Calculated properties

(100)-oriented Sc2BiSbO8 surface (No. 65), thickness t = 10.0 Å | r²SCAN | surface energy: 1.80 J/m²
(11-20)-oriented NbMoRuC surface (No. 187), thickness t = 6.0 Å | PET-MAD-S 1.6 (machine-learned potential) | surface energy: 2.78 J/m²
(11-20)-oriented Hf2VCN2 surface (No. 156), thickness t = 6.3 Å | HSE (remark: doubtful: it includes the strain energy of another functional's geometry) | surface energy: 3.00 J/m²
Cs4RhO4 (C2/m), (010) surface, 9.9 Å film | HISS (remark: doubtful: it includes the strain energy of another functional's geometry) | surface energy: 0.45 J/m²
(110)-oriented ScRhCoIn surface (No. 216), thickness t = 6.6 Å | HSE (remark: doubtful: it includes the strain energy of another functional's geometry) | surface energy: 1.80 J/m²
(11-20)-oriented V2AlC surface (No. 160), thickness t = 5.8 Å | r²SCAN | surface energy: 2.92 J/m²
KScS2 (R-3m), (11-20) surface, 3.8 Å film | r²SCAN | surface energy: 0.43 J/m²
Mg2Cd2ZnS5 (Imm2), (100) surface, 4.0 Å film | HSE | surface energy: 0.41 J/m²
(11-20)-oriented SrMgAg2Zn2 surface (No. 164), thickness t = 9.0 Å | r²SCAN | surface energy: 0.89 J/m²
Zr2Ge (I4/mcm), (101) surface, 8.3 Å film | r²SCAN | surface energy: 1.95 J/m²
(010)-oriented BaRh2Si2 surface (No. 14), thickness t = 13.3 Å | PET-OMAD-S (machine-learned potential) | surface energy: 1.27 J/m²
Ag4CuS2 (R-3m), (0001) surface, 14.2 Å film | PET-MAD-S 1.6 (machine-learned potential) | surface energy: 0.16 J/m²
(010)-oriented LaBiO2Se surface (No. 11), thickness t = 8.1 Å | r²SCAN+D4 | surface energy: 0.70 J/m²
(010)-oriented ZrPdSn surface (No. 62), thickness t = 4.5 Å | r²SCAN (remark: doubtful: it includes the strain energy of another functional's geometry) | surface energy: 1.24 J/m²
(100)-oriented CaAuBi2 surface (No. 139), thickness t = 9.4 Å | GGA-PBEsol | surface energy: 0.60 J/m²
(100)-oriented TiV5 surface (No. 65), thickness t = 6.4 Å | GGA-PBEsol | surface energy: 2.50 J/m²
(001)-oriented LuNbO4 surface (No. 12), thickness t = 13.5 Å | HSE | surface energy: 1.05 J/m²
(010)-oriented FeBi2F8 surface (No. 12), thickness t = 3.7 Å | HISS (remark: doubtful: it includes the strain energy of another functional's geometry) | surface energy: 0.33 J/m²
(100)-oriented RbAgGaF6 surface (No. 5), thickness t = 8.6 Å | HSE (remark: doubtful: it includes the strain energy of another functional's geometry) | surface energy: 0.20 J/m²
InGa4Sb5 (I-4), (100) surface, 14.7 Å film | HSE | surface energy: 0.70 J/m²
(100)-oriented Mg3Hf2TiN6 surface (No. 12), thickness t = 13.2 Å | r²SCAN | surface energy: 1.22 J/m²
Ta6NbCo6 (R-3m), (10-11) surface, 8.4 Å film | GGA-PBEsol | surface energy: 3.30 J/m²
(11-20)-oriented Ru3PtAl4 surface (No. 166), thickness t = 10.5 Å | rVV10 (remark: doubtful: it includes the strain energy of another functional's geometry) | surface energy: 2.30 J/m²
(10-11)-oriented Li6UO6 surface (No. 166), thickness t = 15.5 Å | r²SCAN | surface energy: 0.52 J/m²
Nb2W8Mo (C2/m), (001) surface, 13.7 Å film | PET-MAD-S 1.6 (machine-learned potential) | surface energy: 3.58 J/m²
SrCa4S5 (C2/m), (100) surface, 11.6 Å film | r²SCAN | surface energy: 1.32 J/m²
(100)-oriented ZrTi2C3 surface (No. 139), thickness t = 9.4 Å | PET-OMat-S (machine-learned potential) | surface energy: 2.94 J/m²
(010)-oriented Hf2TiMoN2 surface (No. 38), thickness t = 11.2 Å | GGA-PBEsol | surface energy: 2.69 J/m²
(0001)-oriented MgFe6Ge4 surface (No. 166), thickness t = 19.5 Å | r²SCAN | surface energy: 1.46 J/m²
CrMo3C2N2 (P3m1), (11-20) surface, 7.0 Å film | GGA-PBEsol | surface energy: 3.24 J/m²
(11-20)-oriented KCuSe surface (No. 194), thickness t = 8.2 Å | r²SCAN+rVV10 | surface energy: 0.51 J/m²
(101)-oriented SrCa2Au3 surface (No. 123), thickness t = 13.8 Å | MACE-MPA-0 (machine-learned potential) | surface energy: 0.64 J/m²